Calculations on a P4mm BaTiO<sub>3</sub>(001) ferroelectric capacitor with RuO<sub>2</sub>-terminated SrRuO<sub>3</sub>(001) top and bottom electrodes in short circuit (13 cation planes thick, ending in BaO, cubic perovskite SrRuO3 strained to fit the film, abrupt single-domain model, at the interface that the polarization points away from) with r²SCAN+rVV10 (remark: not checked against measurements) yield a distance between the film's outermost cation plane and the first electrode plane of 2.05 angstrom, a rumpling of the electrode's first atomic plane of 0.08 angstrom, a total Bader charge in the interface-side half of the electrode slab of -1.20 e/nm², an average Bader charge of the film's outermost O atoms of -1.18 e and a maximum height of the film's O atoms above its outermost cation plane of 0.01 angstrom. Calculations on a polar tetragonal (P4mm) PbTiO<sub>3</sub>(001) slab between the (001) faces of two short-circuited vanadium electrodes (17 cation planes thick, ending in PbO, bcc V strained to fit the film, abrupt single-domain model, at the interface that the polarization points away from) with r²SCAN+rVV10 (remark: not checked against measurements; the electrode is strained by up to 7.9%) yield a distance between the film's outermost cation plane and the first electrode plane of 2.52 angstrom, a rumpling of the electrode's first atomic plane of 0.56 angstrom, a total Bader charge in the interface-side half of the electrode slab of 3.67 e/nm², an average Bader charge of the film's outermost O atoms of -1.21 e and a maximum height of the film's O atoms above its outermost cation plane of 0.49 angstrom. With r²SCAN+rVV10, we obtain for ferroelectric orthorhombic (Pca2_1) Hf<sub>0.5</sub>Zr<sub>0.5</sub>O<sub>2</sub>(111) sandwiched between short-circuited Si-terminated CoSi<sub>2</sub>(111) electrodes (6 cation planes thick, ordered alloy, fluorite-type CoSi2 strained to fit the film, abrupt single-domain model, polarization counted from cubic fluorite, at the interface that the polarization points toward) (remark: not checked against measurements) a distance between the film's outermost cation plane and the first electrode plane of 2.52 angstrom, a rumpling of the electrode's first atomic plane of 0.23 angstrom, a total Bader charge in the interface-side half of the electrode slab of 0.52 e/nm², an average Bader charge of the film's outermost O atoms of -1.41 e and a maximum height of the film's O atoms above its outermost cation plane of 0.88 angstrom. With r²SCAN+rVV10, we obtain for a shorted capacitor of polar (Pca21) ZrO2 (001) between SrO-ended SrVO3(001) electrodes (8 cation planes thick, cubic perovskite SrVO3 strained to fit the film, abrupt single-domain model, polarization counted from cubic fluorite, at the interface that the polarization points toward) (remark: not checked against measurements; the electrode is strained by up to 6.3%) a distance between the film's outermost cation plane and the first electrode plane of 2.32 angstrom, a rumpling of the electrode's first atomic plane of 0.56 angstrom, a total Bader charge in the interface-side half of the electrode slab of -1.43 e/nm², an average Bader charge of the film's outermost O atoms of -1.35 e and a maximum height of the film's O atoms above its outermost cation plane of 0.24 angstrom. Calculations on ferroelectric orthorhombic (Pca2_1) ZrO<sub>2</sub>(001) sandwiched between short-circuited Co-terminated CoSi<sub>2</sub>(001) electrodes (8 cation planes thick, fluorite-type CoSi2 strained to fit the film, abrupt single-domain model, polarization counted from cubic fluorite, at the interface that the polarization points away from) with r²SCAN+rVV10 (remark: not checked against measurements) yield a distance between the film's outermost cation plane and the first electrode plane of 2.40 angstrom, a rumpling of the electrode's first atomic plane of 0.00 angstrom, a total Bader charge in the interface-side half of the electrode slab of 3.01 e/nm², an average Bader charge of the film's outermost O atoms of -1.26 e and a maximum height of the film's O atoms above its outermost cation plane of 1.28 angstrom. With r²SCAN+rVV10, we obtain for (001)-oriented polar orthorhombic Hf<sub>0.5</sub>Zr<sub>0.5</sub>O<sub>2</sub> (space group Pca2_1) between short-circuited (110)-oriented molybdenum electrodes (8 cation planes thick, ordered alloy, bcc Mo strained to fit the film, abrupt single-domain model, polarization counted from cubic fluorite, with 1 O removed for each outermost cation at its top interface, polarized toward the top interface, at the interface that the polarization points toward) (remark: not checked against measurements; the film reconstructed here) a distance between the film's outermost cation plane and the first electrode plane of 2.40 angstrom, a rumpling of the electrode's first atomic plane of 0.29 angstrom and a total Bader charge in the interface-side half of the electrode slab of -4.81 e/nm². Calculations on a polar tetragonal (P4mm) PbTiO<sub>3</sub>(001) slab between the (001) faces of two short-circuited aluminum electrodes (17 cation planes thick, ending in PbO, fcc Al strained to fit the film, abrupt single-domain model, at the interface that the polarization points toward) with r²SCAN+rVV10 (remark: not checked against measurements) yield a distance between the film's outermost cation plane and the first electrode plane of 2.82 angstrom, a rumpling of the electrode's first atomic plane of 0.16 angstrom, a total Bader charge in the interface-side half of the electrode slab of -0.45 e/nm², an average Bader charge of the film's outermost O atoms of -1.17 e and a maximum height of the film's O atoms above its outermost cation plane of -0.48 angstrom. Calculations on ferroelectric orthorhombic (Pca2_1) ZrO<sub>2</sub>(111) sandwiched between short-circuited N-terminated VN(111) electrodes (6 cation planes thick, rock-salt VN strained to fit the film, abrupt single-domain model, polarization counted from cubic fluorite, at the interface that the polarization points away from) with r²SCAN+rVV10 (remark: not checked against measurements; the electrode is strained by up to 6.5%; an electrode reconstructed) yield a distance between the film's outermost cation plane and the first electrode plane of 3.63 angstrom, a rumpling of the electrode's first atomic plane of 0.67 angstrom, a total Bader charge in the interface-side half of the electrode slab of 1.03 e/nm², an average Bader charge of the film's outermost O atoms of -1.29 e and a maximum height of the film's O atoms above its outermost cation plane of 1.20 angstrom. Calculations on a tetragonal P4mm BaTiO<sub>3</sub>(001) slab between two Ni-terminated NiAl(001) contacts held at the same potential (17 cation planes thick, ending in BaO, CsCl-type NiAl strained to fit the film, abrupt single-domain model, at the interface that the polarization points away from) with r²SCAN+rVV10 (remark: not checked against measurements) yield a distance between the film's outermost cation plane and the first electrode plane of 2.42 angstrom, a rumpling of the electrode's first atomic plane of 0.38 angstrom, a total Bader charge in the interface-side half of the electrode slab of 0.86 e/nm², an average Bader charge of the film's outermost O atoms of -1.29 e and a maximum height of the film's O atoms above its outermost cation plane of 0.28 angstrom. With r²SCAN+rVV10, we obtain for a shorted MFM stack of RuAl(110)/o-ZrO<sub>2</sub>(001) (Pca21)/RuAl(110) (8 cation planes thick, CsCl-type RuAl strained to fit the film, abrupt single-domain model, polarization counted from cubic fluorite, at the interface that the polarization points toward) (remark: not checked against measurements) a distance between the film's outermost cation plane and the first electrode plane of 2.43 angstrom, a rumpling of the electrode's first atomic plane of 0.46 angstrom, a total Bader charge in the interface-side half of the electrode slab of -0.06 e/nm², an average Bader charge of the film's outermost O atoms of -1.34 e and a maximum height of the film's O atoms above its outermost cation plane of 0.75 angstrom. Calculations on a shorted capacitor of tetragonal (P4mm) BaTiO3 (001) between Pt(001) electrodes (17 cation planes thick, ending in BaO, at -2% biaxial strain, fcc Pt strained to fit the film, abrupt single-domain model, at the interface that the polarization points away from) with r²SCAN+rVV10 (remark: not checked against measurements) yield a distance between the film's outermost cation plane and the first electrode plane of 2.73 angstrom, a rumpling of the electrode's first atomic plane of 0.43 angstrom, a total Bader charge in the interface-side half of the electrode slab of 0.13 e/nm², an average Bader charge of the film's outermost O atoms of -1.16 e and a maximum height of the film's O atoms above its outermost cation plane of 0.46 angstrom. Calculations on a wurtzite Al<sub>0.67</sub>Sc<sub>0.33</sub>N(0001) capacitor with short-circuited Al(111) electrodes (8 cation planes thick, ordered alloy with zigzag chains of the rarer cation, fcc Al strained to fit the film, abrupt single-domain model, with 2/3 N added for each outermost cation at its top interface, polarized away from the top interface, at the interface that the polarization points toward) with r²SCAN+rVV10 (remark: not checked against measurements; an electrode reconstructed) yield a distance between the film's outermost cation plane and the first electrode plane of 2.69 angstrom, a rumpling of the electrode's first atomic plane of 0.05 angstrom, a total Bader charge in the interface-side half of the electrode slab of -2.61 e/nm², an average Bader charge of the film's outermost N atoms of -2.24 e and a maximum height of the film's N atoms above its outermost cation plane of -0.51 angstrom. With r²SCAN+rVV10, we obtain for a shorted parallel-plate capacitor made of (0001)-oriented WZ Al<sub>0.67</sub>Sc<sub>0.33</sub>N and (111)-oriented, nitrogen-terminated TiN electrodes (8 cation planes thick, ordered alloy with zigzag chains of the rarer cation, rock-salt TiN strained to fit the film, abrupt single-domain model, at the interface that the polarization points away from) (remark: not checked against measurements; the electrode is strained by up to 5.6%) a distance between the film's outermost cation plane and the first electrode plane of 2.19 angstrom, a rumpling of the electrode's first atomic plane of 0.22 angstrom, a total Bader charge in the interface-side half of the electrode slab of -1.95 e/nm², an average Bader charge of the film's outermost N atoms of -1.59 e and a maximum height of the film's N atoms above its outermost cation plane of 0.74 angstrom. With r²SCAN+rVV10, we obtain for a wurtzite AlN(0001) capacitor with short-circuited Al(110) electrodes (8 cation planes thick, fcc Al strained to fit the film, abrupt single-domain model, at the interface that the polarization points away from) (remark: not checked against measurements) a distance between the film's outermost cation plane and the first electrode plane of 2.40 angstrom, a rumpling of the electrode's first atomic plane of 0.35 angstrom, a total Bader charge in the interface-side half of the electrode slab of 6.64 e/nm², an average Bader charge of the film's outermost N atoms of -2.39 e and a maximum height of the film's N atoms above its outermost cation plane of 0.61 angstrom. With r²SCAN+rVV10, we obtain for a wurtzite Ga<sub>0.67</sub>Sc<sub>0.33</sub>N(0001) capacitor with short-circuited Al(111) electrodes (8 cation planes thick, ordered alloy with zigzag chains of the rarer cation, fcc Al strained to fit the film, single domain, at the interface that the polarization points away from) (remark: not checked against measurements; an electrode reconstructed; an interface reacted) a distance between the film's outermost cation plane and the first electrode plane of 2.48 angstrom, a rumpling of the electrode's first atomic plane of 1.32 angstrom, a total Bader charge in the interface-side half of the electrode slab of 24.57 e/nm², an average Bader charge of the film's outermost N atoms of -2.35 e and a maximum height of the film's N atoms above its outermost cation plane of 2.96 angstrom. With r²SCAN+rVV10, we obtain for a P4mm PbZr<sub>0.5</sub>Ti<sub>0.5</sub>O<sub>3</sub>(001) ferroelectric capacitor with NbO<sub>2</sub>-terminated SrNbO<sub>3</sub>(001) top and bottom electrodes in short circuit (17 cation planes thick, ending in PbO, ordered alloy, cubic perovskite SrNbO3 strained to fit the film, abrupt single-domain model, at the interface that the polarization points away from) (remark: not checked against measurements) a distance between the film's outermost cation plane and the first electrode plane of 2.50 angstrom, a rumpling of the electrode's first atomic plane of 0.21 angstrom, a total Bader charge in the interface-side half of the electrode slab of 2.04 e/nm², an average Bader charge of the film's outermost O atoms of -1.25 e and a maximum height of the film's O atoms above its outermost cation plane of 0.48 angstrom.